Calculated properties

crystal, space group, case, functional, remark, result
Ca4ZnO5, R-3m, -, r²SCAN, -, B0 128 GPa
AgNb2Se4, Cmcm, (001) surface, r²SCAN, -, γ_surf 0.42 J/m^2
CaBe2As2, Pnma, (102) surface, r2SCAN+rVV10, -, γ_surf 0.86 J/m^2
ZnMoS4, I-4, -, vdW-DF3-opt2, -, magnetization M 0.00 μ_B/atom
LiGdHg14Be4Se20, P1, -, r2SCAN+rVV10, -, enthalpy of formation -0.49 eV/atom
SrPd2Si2, I4/mmm, -, r²SCAN, -, average volume per atom 18.5 Å³/atom
Ti2NiAg2, I4/mmm, -, r²SCAN, the magnetic order is undecided, magnetization M 0.46 μ_B/atom
TaNbB2, Amm2, (111) surface, r²SCAN, -, γ_surf 3.24 J/m^2
Ba7Hf4O15, I4/mmm, -, r2SCAN+rVV10, -, average volume per atom 16.2 Å³/atom
YMnB2, Pnma, -, r²SCAN, -, "E(lowest collinear) − E(noncollinear) 24.8 meV per magnetic atom; energy gain of noncollinear order at fixed geometry 35.9 meV per magnetic atom; noncoplanar energy gain ΔE vs. the lowest collinear or coplanar spin arrangement 0.0 meV per magnetic atom; stabilization energy of the most stable spin configuration found, collinear or not, relative to the trial's own configuration 24.8 meV per magnetic atom; relative spin angle θ for the closest neighbors that are not collinear 90 deg; net magnetisation per magnetic atom with non-collinear spins allowed 0.00 μ_B"
Pb2Pa2O7, Fd-3m, -, r²SCAN, -, average volume per atom 17.0 Å³/atom
Cs17Pr18AuS36, P3m1, -, HSEsol, 4f moments left out, magnetization M 0.00 μ_B/atom
ScCo6Ge6, P6/mmm, -, r²SCAN, the magnetic order is undecided, maximum local moment m_max 0.38 μ_B; volume magnetization μ0M 0.00 T; magnitude of the spin polarization at the Fermi level 0.00 %; energetic preference for ferromagnetism over the lowest-lying alternative ordering 0.0 meV per magnetic atom
Ga(OH)2F, C2, "(201) surface, against: InP", r2SCAN+rVV10, a learned potential puts a cut that couldn't be used 0.16 J/m² lower, ionisation energy I at the semilocal level 8.45 eV; CBM depth below vacuum (semi-local functional) 3.86 eV
CF, P63mc, -, G0W0 from r2SCAN, -, "calculated lowest direct G₀W₀ quasiparticle gap including SOC 6.41 eV; calculated Eg,dir − Eg (G0W0+SOC) 0.00 eV"
Pb2ThO4, R-3m, -, r2SCAN+U, -, ρ 8.78 g/cm^3
BiTe (bismuth monotelluride), C2/m, (001) surface, r²SCAN, -, γ_surf 0.04 J/m^2
La3Ga2CrO9, C2, -, r²SCAN, -, magnetization M 0.00 μ_B/atom
1T-titanium(IV) telluride, -, -, linear response in LDA, -, highest Stoner factor 0.61
CuZnGaSi3S3, C2/m, -, r2SCAN+rVV10, -, average volume per atom 19.3 Å³/atom
CoSbSe, Pbca, "(100) surface, slab: large", r2SCAN+rVV10, -, CO adsorption energy with the functional used in this calculation -1.90 eV
Y5Zr3N8, R-3m, -, r²SCAN, -, B0 204 GPa
BaUO4 (barium monouranate), Pbcm, (102) surface, r2SCAN+rVV10, -, γ_surf 0.91 J/m^2
NiCu2Al3, R-3m, -, r²SCAN, -, elastic shear modulus 68 GPa; E-modulus 176 GPa